orthorhombic SnSSe (space group I2_12_12_1) by r2SCAN (remark: without LO-TO splitting) -> highest-frequency Γ mode without LO–TO splitting 337 cm^-1